[r²SCAN with half a core hole] amorphous InGaZnO4 with a low mass density of 5.53 g cm⁻³, O atom (neighbours Ga at 1.90 Å (which has 5 O), In at 2.25 Å (6 O), In at 2.25 Å (6 O), In at 2.32 Å (5 O)), defect-free, quenched sample 1, 1 eV broadening, energy scale calibrated to ZnO's measured peak (remark: not checked against measurements; a learned potential made the glass): O K-edge absorption cross section at the 1st of 3 peaks = 1.01 Mb, O K-edge absorption cross section at the 2nd of 3 peaks = 0.88 Mb, oxygen K-edge X-ray absorption cross section at peak 3 of 3 = 0.59 Mb